Computed values

A titanium–fluorine defect pair (Ti_Hf–F_O) in baddeleyite-type HfO2 (charge -1, spin 1, on the O site with 3 Hf at a mean 2.08 Å, about C1 symmetry, nucleus: O with 2 Hf at 1.98 to 2.06 Å and 1 Ti at 2.13 Å, 2.13 Å from the atom with the most spin) was studied in HSE, where its principal ¹⁷O hyperfine value (smallest in size) equals 0.57 MHz, its principal ¹⁷O hyperfine value (middle in size) equals 1.80 MHz, its principal ¹⁷O hyperfine value (largest in size) equals 2.70 MHz and its core-polarization part of the isotropic ¹⁷O hyperfine coupling equals -0.26 MHz.